First-principles data

1. Nb₅RuGe₂ (P-4m2, tetragonal): r2SCAN+D3(BJ)-ATM density of states within about 0.4 eV of the Fermi energy 0.490 states/eV per atom
2. RbKAgP (Ama2, orthorhombic): r²SCAN (remark: doubtful: two programs disagree under PBEsol) direction-averaged hole mass mh (harmonic mean) 2.423 m_0
3. Hf₂CoIrNi₂Si₆ (R3m, rhombohedral), 1 + 1 superlattice: PET-OMat-S (machine-learned potential) modulus of rigidity (Hill average) 43.13 GPa, Young's modulus (Voigt–Reuss–Hill average) 118.4 GPa, elastic stiffness c11 231.5 GPa, elastic stiffness c12 109.4 GPa, elastic stiffness c13 116.7 GPa, elastic stiffness c33 243.2 GPa
4. MgMnSe2 (P4/nmm), 2 + 2 superlattice: PBEsol (remark: not the ground state) ΔEf -0.7 eV/atom